Calculated properties

| compound | functional | remark | hole barrier [eV] |
|---|---|---|---|
| amorphous Ge0.6Mg0.4O1.6 in contact with GaN | r²SCAN with hybrid band edges | a learned potential made the glass | 1.82 |
| Mo3Ga gate electrode on amorphous HfO2 | r²SCAN with HSE06 band edges | a learned potential made the glass; doubtful | 3.877 |
| crystalline TaYN2 gate electrode on amorphous ZrO2, interfacial oxygen 2 nm⁻² | r²SCAN with HSE06 band edges | a learned potential made the glass; doubtful | 4.251 |
| crystalline AlW gate electrode on amorphous ZrO2, interfacial oxygen 7 nm⁻² | r²SCAN with HSE06 band edges | a learned potential made the glass; doubtful | 3.882 |